Calculated properties

monoclinic Sr₂SiSeS₃ (P2₁) was studied in r2SCAN meta-GGA, where its hydrostatic piezoelectric coefficient equals 13.5 pC/N, its least principal strain coefficient in a field along the polar axis equals -3.3 pC/N, its largest piezoelectric shear coefficient equals 16.4 pC/N and its largest coupling of a shear thickness vibration equals 5.3 %.
cubic AlSrLiH₆ (F4̄3m) was studied in r2SCAN meta-GGA, where its hydrostatic piezoelectric coefficient equals 0.0 pC/N, its largest piezoelectric shear coefficient equals 0.8 pC/N and its largest coupling of a shear thickness vibration equals 0.0 %.
hexagonal BaI₂ was studied in r2SCAN meta-GGA, where its hydrostatic piezoelectric coefficient equals 0.0 pC/N, its largest piezoelectric shear coefficient equals 69.5 pC/N and its largest coupling of a shear thickness vibration equals 26.3 %.
Within r2SCAN meta-GGA, Na3Sb(AsF6)2F6 (P312) is found to have a hydrostatic piezoelectric coefficient of 0.0 pC/N, a largest piezoelectric shear coefficient of 21.2 pC/N and a largest coupling of a shear thickness vibration of 6.0 %.
Within r2SCAN meta-GGA, hexagonal BaF₂ (P6̄2m) is found to have a hydrostatic piezoelectric coefficient of 0.0 pC/N, a largest piezoelectric shear coefficient of 20.6 pC/N and a largest coupling of a shear thickness vibration of 10.5 %.
Within r2SCAN meta-GGA, monoclinic Nb₂BiTbO₈ (C2) is found to have a hydrostatic piezoelectric coefficient of 3.6 pC/N, a least principal strain coefficient in a field along the polar axis of -8.3 pC/N, a largest piezoelectric shear coefficient of 18.1 pC/N and a largest coupling of a shear thickness vibration of 2.2 %.
rhombohedral MoNbLiO₆ (R3) was studied in r2SCAN meta-GGA, where its hydrostatic piezoelectric coefficient equals 9.7 pC/N, its least principal strain coefficient in a field along the polar axis equals 0.4 pC/N, its largest piezoelectric shear coefficient equals 299.6 pC/N and its largest coupling of a shear thickness vibration equals 79.4 %.
Rb6HgS4 (P63mc) was studied in r2SCAN+rVV10, where its hydrostatic piezoelectric coefficient equals 7.4 pC/N, its least principal strain coefficient in a field along the polar axis equals -10.9 pC/N, its largest piezoelectric shear coefficient equals 31.6 pC/N and its largest coupling of a shear thickness vibration equals 9.7 %.
NaLiNb2O6 (Pc) was studied in r2SCAN meta-GGA, where its hydrostatic piezoelectric coefficient equals 16.0 pC/N, its largest piezoelectric shear coefficient equals 138.2 pC/N and its largest coupling of a shear thickness vibration equals 64.1 %.
Within r2SCAN meta-GGA, orthorhombic La₃O₆B (Cmc2₁) is found to have a hydrostatic piezoelectric coefficient of 2.0 pC/N, a least principal strain coefficient in a field along the polar axis of -0.2 pC/N, a largest piezoelectric shear coefficient of 7.5 pC/N and a largest coupling of a shear thickness vibration of 0.7 %.
orthorhombic BaOHF (Imm2) was studied in r2SCAN+rVV10, where its hydrostatic piezoelectric coefficient equals 1.4 pC/N, its least principal strain coefficient in a field along the polar axis equals -0.6 pC/N, its largest piezoelectric shear coefficient equals 5.2 pC/N and its largest coupling of a shear thickness vibration equals 0.8 %.
Ca2BiVO6 (Cmc21) was studied in r2SCAN meta-GGA, where its hydrostatic piezoelectric coefficient equals 5.2 pC/N, its least principal strain coefficient in a field along the polar axis equals -1.8 pC/N, its largest piezoelectric shear coefficient equals 6.5 pC/N and its largest coupling of a shear thickness vibration equals 0.9 %.
Within r2SCAN+rVV10, monoclinic Zn₂NH₂F₃ (Cm) is found to have a hydrostatic piezoelectric coefficient of 13.2 pC/N, a largest piezoelectric shear coefficient of 48.8 pC/N and a largest coupling of a shear thickness vibration of 23.8 %.
tetragonal TiGeO₄ (I4̄m2) was studied in r2SCAN meta-GGA, where its hydrostatic piezoelectric coefficient equals 0.0 pC/N, its largest piezoelectric shear coefficient equals 5.5 pC/N and its largest coupling of a shear thickness vibration equals 1.4 %.
thiogallate-type Al₂CdS₄ was studied in r2SCAN meta-GGA, where its hydrostatic piezoelectric coefficient equals 0.0 pC/N, its largest piezoelectric shear coefficient equals 10.1 pC/N and its largest coupling of a shear thickness vibration equals 3.3 %.
tetragonal ZnCN₂ (I4̄2d) was studied in r2SCAN+rVV10, where its hydrostatic piezoelectric coefficient equals 0.0 pC/N, its largest piezoelectric shear coefficient equals 15.8 pC/N and its largest coupling of a shear thickness vibration equals 4.3 %.